Rb3NaZn2H8 (space group P-3m1) by r2SCAN meta-GGA -> abs(C_Q) for Zn 10.6 MHz, Zn NQR frequency ν_NQR (highest line) 3.17 MHz